We ran OFR2 on AgCd2InSe4 [I-42m] and found that its electron effective mass m* is 0.05 m0.